Calculated properties

Within r2SCAN, monoclinic Sc4Ni2InSi4 in C2/m is found to have a principal EFG component V_zz at the Ni site of -1.14 ×10²¹ V/m², a Ni-site field-gradient asymmetry parameter of 0.92, an abs(C_Q) for Ni of 4.46 MHz, a highest-frequency Ni NQR line of 2.52 MHz, a principal EFG component V_zz at the In site of -4.01 ×10²¹ V/m² and an In-site field-gradient asymmetry parameter of 0.79.
cubic ErPt4In in F-43m was studied in r2SCAN, where its second-order elastic constant C11 equals 237 GPa, its second-order elastic constant C12 equals 156 GPa and its second-order elastic constant C44 equals 79.5 GPa.
Au(AsF6)F in Imma was studied in r2SCAN, where its Curie–Weiss θ equals -157 K.
hexagonal Ti2SbN in P63/mmc was studied in r2SCAN, where its λ_dip (reflectance) equals 510 nm and its reflectance at the local minimum of the reflection spectrum equals 49 %.
Within r2SCAN+rVV10, tetragonal Ca2Ge2Sb in P4/mbm is found to have an ε″ (interband, 0.5 eV) of 44, an ε″ (interband, 0.75 eV) of 19, an ε″ (interband, 1 eV) of 19, an ε″ (interband, 1.25 eV) of 28, an ε″ (interband, 1.5 eV) of 33 and an ε″ (interband, 2 eV) of 25.
triclinic C15H17AgN2O2S in P-1 was studied in r2SCAN+rVV10, where its theoretical direct band gap equals 3.11 eV.
orthorhombic SrNiNpS3 in Cmcm was studied in r2SCAN, where its magnitude of the Ni spin magnetic moment with spin-orbit coupling equals 0.37 Bohr magnetons, its magnitude of the Np spin magnetic moment with spin-orbit coupling equals 3.00 Bohr magnetons and its total spin moment M_spin with spin–orbit coupling (SOC) equals 2.87 μB per formula unit.
Au2SnSb in P4/mmm was studied in r2SCAN, where its Sb 5s orbital occupancy per atom equals 1.8, its Sb 5s-band center vs. E_F (occupied states) equals -9.25 eV, its Sb 5p orbital occupancy per atom equals 3.4 and its Sb 5p-band center vs. E_F (occupied states) equals -3.45 eV.
Within r2SCAN+rVV10, monoclinic AlHCl4 in C2/c is found to have an average volume of aluminum atoms by Bader partitioning of 4.2 Å³, an average volume of hydrogen atoms by Bader partitioning of 2.6 Å³ and an average volume of chlorine atoms by Bader partitioning of 28.7 Å³.
Within r2SCAN, tetragonal CoRu2Ir9 in P4/mmm is found to have an electronic density of states N(E_F) with SO coupling of 0.71 per eV per atom and a SOC-corrected cohesive energy of 6.23 eV per atom.
Within r2SCAN, hexagonal Mg3Ga2Al3 in P63/mmc is found to have a bandwidth of hyperbolic dispersion of 0.00 eV and a mean imaginary dielectric constant ε₂ due to interband transitions at wavelengths of 800 to 2500 nm of 97.
La12MgNi6 in Im-3 was studied in r2SCAN, where its second-order elastic constant C11 equals 61.5 GPa, its second-order elastic constant C12 equals 24.6 GPa and its second-order elastic constant C44 equals 11.4 GPa.
hexagonal TaNbCAs in P-6m2 was studied in r2SCAN, where its Ta 5d orbital occupancy per atom equals 3.9, its Ta 5d-band center vs. E_F (occupied states) equals -4.16 eV, its Nb 4d orbital occupancy per atom equals 4.1, its Nb 4d-band center vs. E_F (occupied states) equals -3.82 eV, its C 2p orbital occupancy per atom equals 3.3 and its C 2p-band center vs. E_F (occupied states) equals -5.04 eV.
tetragonal Ca2MgNi3As4 in P-4m2 was studied in r2SCAN, where its unscreened Drude plasma energy equals 3.47 eV, its unscreened plasma energy (minimum over polarisation directions) equals 2.30 eV, its lowest plasmon energy equals 16.35 eV, its opaque-surface solar absorptance α_sol equals 49 %, its luminous transmittance of a 10 nm thick film equals 55 % and its bandwidth of hyperbolic dispersion equals 0.00 eV.
orthorhombic Pt2CuGa in Cmmm was studied in r2SCAN, where its electronic density of states N(E_F) with SO coupling equals 0.30 per eV per atom.
Within r2SCAN+rVV10, orthorhombic RbAgPu2Se4 in Cmcm is found to have a distance to the convex hull of 4 meV atom⁻¹, a cohesive energy (E_coh) of 4.32 eV per atom, a density of 7.30 g/cm3 and an E_form (SOC) of -1.519 eV per atom.
orthorhombic La2PdAuZn4 in Amm2 was studied in r2SCAN, where its average Bader charge of La equals 1.44 e, its average Bader charge of Pd equals -1.05 e, its average Bader charge of Au equals -1.23 e and its average Bader charge of Zn equals -0.15 e.
Within r2SCAN, ZrPd4Au7 in P-1 is found to have a NN Zr–Pd separation of 2.80 Å, a NN Pd–Au separation of 2.81 Å and a distance between nearest gold atoms of 2.83 Å.
triclinic C13H21Cl2FN2Pd in P-1 was studied in r2SCAN+rVV10, where its conduction-band density-of-states effective mass equals 7.5 mₑ, its electron effective density of states (Nc) at room temperature equals 5.2e+20 cm⁻³, its ΔE to next CB equals 0.01 eV, its m_h equals 8.0 mₑ, its valence band DOS mass equals 7.3 mₑ and its effective density of states in the valence band at room temperature equals 4.9e+20 cm⁻³.
Within r2SCAN, Hf2BSb in P63/mmc is found to have a Hf-5d N(E_F) per eV per Hf atom of 0.61, a B-2p N(E_F) per eV per B atom of 0.11, a Sb-5s N(E_F) per eV per Sb atom of 0.010 and a Sb-5p N(E_F) per eV per Sb atom of 0.42.
Within r2SCAN, TlCrTeO6 in P-31c is found to have a ΔH_f of -1.4 eV per atom.
Within r2SCAN, Ca3Ag4Al2 in C2/m is found to have an average volume of calcium atoms by Bader partitioning of 14.8 Å³, an average volume of silver atoms by Bader partitioning of 31.5 Å³ and an average volume of aluminum atoms by Bader partitioning of 18.4 Å³.
Within r2SCAN, orthorhombic Nb4Sn2C in Pbam is found to have an ε″ (interband, 0.5 eV) of 50, an ε″ (interband, 0.75 eV) of 38, an ε″ (interband, 1 eV) of 32, an ε″ (interband, 1.25 eV) of 27, an ε″ (interband, 1.5 eV) of 22 and an ε″ (interband, 2 eV) of 22.
Within r2SCAN, tetragonal LaIr2GaGe in P4/nmm is found to have an unscreened Drude plasma energy of 4.01 eV, an unscreened plasma energy (minimum over polarisation directions) of 3.21 eV, a lowest plasmon energy of 14.39 eV, an opaque-surface solar absorptance α_sol of 46 %, a luminous transmittance of a 10 nm thick film of 24 % and a bandwidth of hyperbolic dispersion of 0.00 eV.
rhombohedral Ag3Zn2Al6 in R-3m was studied in r2SCAN, where its density of states at the Fermi level equals 0.31 per eV per atom.
Within r2SCAN, YNbRu2 in Fm-3m is found to have a theoretical bandgap of 0.0 eV.
Within r2SCAN, rhombohedral RbPd2S3 in R-3m is found to have an abs(C_Q) for S of 7.02 MHz and a highest-frequency S NQR line of 3.73 MHz.
Within r2SCAN, Nb2RhAu2 in Immm (remark: metallic, and in good metals electrons carry most of the heat) is found to have a B/G of 3.86, a v_l of 4.46 km/s, a v_t of 1.96 km/s, a mean sound velocity v_m of 2.21 km/s, a T_D of 258 K and a κ_min of 0.72 W/(m K).
PbNi2GeO6 in R3 was studied in r2SCAN+U, where its in-plane (ab) electron effective mass equals 0.30 mₑ and its electron effective mass along c equals 0.28 mₑ.
Within r2SCAN, orthorhombic CoGeOSe in Pca21 is found to have a distance to the convex hull of 234 meV atom⁻¹, a cohesive energy (E_coh) of 4.12 eV per atom and a density of 5.03 g/cm3.
Within HSE06, tetragonal AgAu2InTe4 in I-42m is found to have a theoretical bandgap of 0.0 eV.
Within r2SCAN+rVV10, cubic PuTe in Pm-3m is found to have an electronic density of states N(E_F) with SO coupling of 0.94 per eV per atom.